| Crystal | Space group | Case | Theory | Remark | Result |
|---|---|---|---|---|---|
| a single In adatom on bare WC(0001), ending in W | - | - | RPBE | the same calculation in r2SCAN+rVV10 missed its lab check on barriers | minimum activation energy for surface diffusion by hopping 0.039 eV |
| α-cristobalite SiO2(101) with an F coverage of 4.9 nm⁻² | - | ligand transfer F* + AlH(CH3)2 → H* + AlF(CH3)2, which hands H to a top Si atom (originally bonded to 3 O and 1 F), surface area of 1.63 nm² per cell | transition-state theory on HSE06-D3(BJ)//r2SCAN+rVV10 | r2SCAN+rVV10 missed its lab check on barriers; a higher saddle may lie on the way | log10 of the pseudo-first-order rate constant in s⁻¹ per free site, from the gas at 1 Torr and 150 °C 4.2; log10 of the pseudo-first-order rate constant in s⁻¹ per free site, from the gas at 1 Torr and 250 °C 3.6; log10 of the pseudo-first-order rate constant in s⁻¹ per free site, from the gas at 1 Torr and 350 °C 3.2; log10 k (k in s⁻¹) at 150 °C, starting from the adsorbed state 9.9; log10 k (k in s⁻¹) at 250 °C, starting from the adsorbed state 10.4; log10 k (k in s⁻¹) at 350 °C, starting from the adsorbed state 10.6 |
| PtCl2(CO)2* scission to PtCl(CO)2* + Cl* on Si-terminated PtSi (011) (axis convention b < a < c) precovered by 15.8 Si nm⁻² | - | in-plane cell area 1.58 nm² | r2SCAN+rVV10//rev-vdW-DF2 | the same calculation in rev-vdW-DF2 missed its lab check on clean surfaces' barriers; the surface itself rearranges; an adsorbed state may be short-lived; the barrier may be too high, as the path starts above the reactants' lowest state; the saddle has no imaginary mode on a rigid slab; the search may have missed a lower arrangement of the layer; the saddle is mainly another motion than the bond's breaking | activation energy from the adsorbed reactant 0.34 eV |
| galena (PbS) | - | point defect Ag(i) | HSE06 | a lower state may be missing; this method missed its lab check | highest thermodynamically stable charge state 1 e; lowest value of q among the stable charge states 0.00 e |
| interstitial boron at the Σ = 11 (113)[1-10] symmetrical tilt grain boundary in fluorite-type CoSi2 | - | 1 solute atom per 0.94 nm² | r2SCAN | not checked against measurements; it's nearly two separate defects in one place; on the faces it's nearly two separate defects; the fracture surfaces are metastable; may depend strongly on the coverage; the host has moments that may be an artifact | solute-induced change in the work of separation per solute atom in the Rice-Wang model, lowest-energy site on either fracture surface (negative = embrittling) -1.06 eV; Δ(2γ_int), solute at its most stable site on either fracture surface -0.18 J/m^2; free-surface segregation energy from its most stable form, which pushes one Co off its site into an interstice, in bulk CoSi2 (negative if bound) (solute at its most stable site on either fracture surface) -1.07 eV |
| a-In-Zn-O (cation ratio In:Zn = 2:1) | - | O atom (bonded to 2 In and 2 Zn at 2.02 to 2.20 Å), sample 3, generated by quenching, no defect introduced | r2SCAN with semicore states | such values missed their lab check; a learned potential made the glass | ¹⁷O C_Q -3.02 MHz |
| zinc-blende InP | F-43m | P on In's site next to Se on P's site, in its lowest form at each charge | HSE06 | - | lowest principal value of the defect elastic dipole, q = +1, Fermi energy at the valence-band maximum (expansion positive) -5.9 eV; middle principal elastic dipole moment at charge +1, Fermi level at VBM (sign convention: positive expands the crystal) -5.9 eV; largest elastic dipole eigenvalue at charge +1, Fermi energy at the valence-band maximum (positive if the lattice expands) 11.2 eV |
| a-In-Zn-O (cation ratio In:Zn = 1:3) | - | O atom (bonded to 1 In and 3 Zn; 2.78 Å from the defect) at interstitial H (charge +1; as a hydroxyl; nearest metals Zn at 2.4 Å, Zn at 2.5 Å, In at 2.6 Å, In at 2.9 Å and Zn at 2.9 Å) | r2SCAN | such values missed their lab check; a learned potential made the glass; includes a lasting rearrangement of the glass | ¹⁷O C_Q 2.45 MHz; η_Q 0.29 |
| Ti2CN | I4_1/amd | point defect Li(i), ordered phase of the alloy | PBEsol on r2SCAN geometries | not checked against measurements | Li defect formation energy (reference: elemental bulk Li) 4.04 eV |
| Pca2₁ Hf0.5Zr0.5O2 with La on 9.38% and V on 9.38% of the cation sites | - | fully relaxed, single Hf13Zr13La3V3O64 SQS | r2SCAN+rVV10 | not checked against measurements; the polar phase is strongly distorted | calculated band gap (counting any defect levels) 2.38 eV |
| splitting of adsorbed Ta(CH3O)4(NH) into adsorbed Ta(CH3O)4N and one hydrogen adatom on the nitrogen-terminated (10-11) plane of epsilon-phase TaN | - | - | optB88-vdW//rev-vdW-DF2 | the same calculation in rev-vdW-DF2 missed its lab check | activation energy from the adsorbed reactant 0.96 eV |
| reaction Ru(C2H5)Cp(CO)2* + O* → Ru(C2H4)Cp(CO)2* + OH* on Ru(10-11) | - | - | harmonic transition-state theory on RPBE//rev-vdW-DF2 | the barrier may be far too high, as the path may not begin at the reactant's lowest pose; only an estimate, as no saddle converged; further bonds break past the saddle | log10(k_f/s⁻¹) at 200 °C, per site at unit coverages -1.2; log10(k_f/s⁻¹) at 300 °C, per site at unit coverages 1.2; log10(k_f/s⁻¹) at 400 °C, per site at unit coverages 3.0 |
| amorphous Ga-Zn oxide (Ga:Zn = 1:1) | - | O atom (bonded to 1 Ga and 3 Zn; 2.54 Å from the defect) at interstitial H (charge -1; as H on metal; nearest metals Zn at 1.6 Å, Ga at 1.8 Å, Zn at 2.4 Å, Ga at 3.0 Å and Zn at 3.1 Å) | LAK on r2SCAN geometries | such values missed their lab check; a learned potential made the glass; usually not the lowest form at this charge | ¹⁷O C_Q -2.13 MHz |
| reaction Cu(hfac)(cod)* → Cu(CF3C(O)CC(CF3)O)(cod)* + H* on Al-terminated θ-CuAl2(001) precovered with 1.6 CH3CH(CH2)CH3 per nm² | - | 1.83 nm² cell, cod: 1,5-cyclooctadiene, hfac: hexafluoroacetylacetonate | rev-vdW-DF2 | this method missed its lab check on clean surfaces' barriers; the surface itself rearranges; an adsorbed state may be short-lived; it may split as it lands; the layer has a lower arrangement that the search missed; the layer rearranges into a lower form than its reference | activation energy from the adsorbed reactant 2.14 eV |
| ZnO | - | vanadium incorporated on the zinc sublattice, charge state +1, 2 unpaired electrons, free-carrier scattering neglected, defect concentration 1 × 10²⁰ cm⁻³, directionally averaged | HSE06 (partly with r2SCAN force constants) + T-matrix and Boltzmann transport | the same calculation in r2SCAN missed its lab check on dopants that give free carriers; the defect's scattering is probably a little low; leaves out scattering by the defect's spin or reorientation | k_L (T = 200 K) 82.3 W/(m·K); k_L (T = 400 K) 34.7 W/(m·K); k_L (T = 600 K) 21.0 W/(m·K) |
| V_As–2H complex near the Al2O3/As-terminated GaAs(001) interface | - | 0.7 Å into the GaAs from its upper (001) interface with Al2O3, arsenic-terminated (interface 1) | r2SCAN | one site in one model; the same calculation in HSE06 missed its lab check | +1/-1 trap level above the GaAs valence band edge 0.22 eV |
| bare monoclinic-phase HfO2 (001) substrate | - | surface Hf atom (bonded to 6 O; 0.8 Å below the adsorbate-free surface's top heavy atom) beside intact adsorbed B2H6, θ = 0.95 nm⁻² | HSE06 ΔSCF on r2SCAN+rVV10 geometries | its lab check passed, but had no case like this; the surface is metastable, as it has a lower form; its calibration, in a metal, may not carry over; at best metastable, as a reacted form is lower; a bond of the surface opens; less sure for a transition metal in a compound | Hf 4f7/2 core ionization energy (relative to the vacuum level of the surface with no adsorbate, calibrated using one experimental peak) 21.92 eV |
| substitutional Sn on an Ga site with added F near the amorphous Al2O3/amorphous InGaZnO4 interface | - | 0.6 angstroms inside the InGaZnO4 (amorphous) from interface 1 | HISS | one site in one model; the passivant doesn't stay bonded at the defect; its depth differs with its charge; not checked against measurements | passivation reaction energy referenced to F2 molecules, with the Fermi level at mid-gap of amorphous InGaZnO4 (negative = exothermic) -2.34 eV; reaction energy of passivation by HF with release of 1/2 H2, Fermi level at midgap of amorphous InGaZnO4 (negative = exothermic) 0.70 eV |
| H3PO4 attack on a Zr(OH)2F-OZr(OH)3 cluster representing ZrO2 with Zr–O bond rupture in aqueous medium | - | extra explicit waters: 3, etchant: 1 M, path: new group binds to the metal first | LC-ωPBE-D3(BJ)/SMD//B3LYP-D4 | this method missed its lab check; includes the metal's uptake of water; the metal may hold too few waters; forms with a further bridge, which can be much lower, were left out | G(reactant complex) − G(separated reactants) at 25 °C -91.5 kJ/mol; ΔG of TS1 for Zr-O bond formation at 25 °C with respect to the separate reactants -89.4 kJ/mol; Gibbs free energy of the first intermediate (bond intact, new non-water ligand on the metal) relative to the separated reactants at 25 °C -130.1 kJ/mol; ΔG of TS2 vs. separated reactants (H transfer, 25 °C) -114.1 kJ/mol; Gibbs free energy of the second intermediate (bond intact, new non-water ligand on the metal) relative to the separated reactants at 25 °C -123.6 kJ/mol; free energy of the third transition state (Zr-O bond breaking) with respect to the isolated reactants at 25 °C -91.5 kJ/mol |
| monoclinic ZrO2 | P21/c | Ga on Zr's site, charge +1, spin 1, about C1 symmetry, nucleus: O with 1 Ga at 1.98 Å and 3 Zr at 2.24 to 2.41 Å, 2.86 Å from the atom with the most spin | HSE06 | a lower, rearranged state exists | ¹⁷O hyperfine coupling (A_xx + A_yy + A_zz)/3 -3.44 MHz; anisotropic ¹⁷O hyperfine coupling constant b (A∥ = a + 2b) -4.17 MHz; ¹⁷O quadrupole coupling constant -2.82 MHz; quadrupolar asymmetry parameter η_Q 0.30; local spin population from Voronoi analysis 0.053 electrons; s-projected spin magnetization within the atom's PAW sphere 0.001 electrons |
| NiSi2 | Fm-3m | Ga on Si's site, rich limits set by the pure elements or spontaneous vacancies, ignoring other compounds | PBEsol on r2SCAN geometries | not checked against measurements | solution energy of Ga under Ni-rich conditions, relative to bulk Ga -0.83 eV; solution energy of Ga under Si-rich conditions, relative to bulk Ga -0.15 eV |
| NiI2 on (010)-oriented NiSi with a mixed Ni/Si terminating layer (crystal axes chosen so that b < a < c) | - | - | optB88-vdW//rev-vdW-DF2 | the same calculation in rev-vdW-DF2 missed its lab check | E_ads (negative if bound) -4.32 eV; formation energy w.r.t. Ni(s) + HI(g) + H2(g) -3.59 eV |
| pristine Mo(110) | - | band of the antisymmetric deformation of CH3 bonded to Si (2 modes per cell) at the reacting site before the step Cl* + SiMe3* → SiMe3Cl (earlier: SiMe3Cl dissociates at its bond to Cl), in-plane cell area of 1.1 nm² | rev-vdW-DF2 | such values missed their lab check in r2SCAN+rVV10 | intensity-weighted centroid of the harmonic frequencies 1397 cm^-1 |
| rutile (TiO2) | - | point defect W(Ti), M_tot = 1 μ_B at q = +1, M_tot = 2 μ_B at q = 0 | HISS | depends on the cell's size; from an extrapolated curve; such values missed their lab check | E_rel (q = 0, from the q = +1 geometry) 1.11 eV; Huang–Rhys factor in charge state 0, starting from the geometry of charge state +1 18 |
| CH3-terminated Si(111) (one CH3 per surface Si atom) | - | Xe atom (no bond to the surface) of reacted XeF2 (split into Xe (with no bond to the surface), CH3F (with CH3 from the slab, with no bond to the surface) and F (on Si)), θ = 0.87 nm⁻² | HSE06 ΔSCF on r2SCAN+rVV10 geometries | its lab check passed, but had no case like this; other products may be lower | Xe 3d5/2 core ionization energy (relative to the vacuum level of the surface with no adsorbate, calibrated using one experimental peak) 675.30 eV |
| amorphous mixed oxide of indium, gallium and zinc in the atomic proportions 10:1:1 | - | In atom (bonded to 6 O; 3.89 Å from the defect) at interstitial H (charge -1; as a hydroxyl; nearest metals Ga at 2.5 Å, In at 2.7 Å, In at 2.9 Å, In at 2.9 Å and In at 2.9 Å) | HSE06 on r2SCAN geometries | such values missed their lab check, which had only other elements; a learned potential made the glass; metals trap two of the electrons, and in HSE06 such forms are almost never as stable as charge +1 | ¹¹⁵In C_Q -161 MHz |
| non-crystalline InGaZnO4 formed by cooling at 3 kelvin per picosecond | - | O atom (bonded to 1 In and 2 Ga; 2.70 Å from the defect) at interstitial H (charge -1; as H on metal; nearest metals In at 1.8 Å, Zn at 2.5 Å, Ga at 2.9 Å, In at 3.1 Å and Ga at 3.1 Å) | LAK on r2SCAN geometries | such values missed their lab check; a learned potential made the glass; usually not the lowest form at this charge; includes a lasting rearrangement of the glass | ¹⁷O C_Q 4.72 MHz |
| Si2N2O | Cmc21 | B on Si's site next to P on Si's site, in its lowest form at each charge | r2SCAN | the pair may not be bound; not checked against measurements | trap level E_t − E_v (0/2-) 4.55 eV; dε(0/-2)/dP, referenced to the VBM 30 meV/GPa; d(E_C − E_T)/dp, 0/-2 level 36 meV/GPa |
| surface reaction SiIN(CH3)2* → N(CH3)2* + SiI* on tetragonal MoSi2(110) (Mo/Si termination) | - | - | rev-vdW-DF2 | - | N-Si separation at the saddle point for the dissociating bond 2.79 angstrom; ν_imag of the transition state (magnitude, slab frozen) 141 cm^-1; Q_ads^TS (Bader, net) -0.90 e; zero-point energy correction to the forward activation energy -0.07 eV |
| the reaction CHCF* → CCF* + H* on Ir(100) | - | - | RPBE//rev-vdW-DF2 | not checked against measurements | ΔE of reaction with adsorbates at infinite separation 0.50 eV |
| Ge(001) with an overlayer of GeO2 | - | O atom (bonded to 2 Ge at 1.74 to 1.76 Å with an angle of 135°; 2.2 Å from the defect's centre; 0.2 Å into the amorphous GeO2 from the interface) at an O vacancy (charge 0; 0.9 Å into the Ge from the interface) in a stack | r2SCAN ΔSCF on HSE06 geometries | atoms' shifts narrowly missed their lab check; one small model of the interface | O 1s binding energy shift with respect to the same atom without the defect -0.01 eV |
| Si–O bond scission of Si(OH)2–O by HF together with HCl in water, cyclic Si(OH)2O(SiH2O)2 (cluster model for strained SiO2) | - | with 3 extra water molecules treated explicitly, 1 mol L⁻¹ preassembled etchant, via an associative pathway | LC-ωPBE-D3(BJ)/SMD//B3LYP-D4 | this method missed its lab check; in ωB97M-V/SMD it lies below a neighboring minimum, so is no barrier from that side; the vibrations don't confirm a saddle | ΔG of TS2 vs. separated reactants (H transfer, 25 °C) 47.4 kJ/mol |